[r²SCAN] AcAlO3 (Pm-3m): formation energy from the elements = -3.60 eV/atom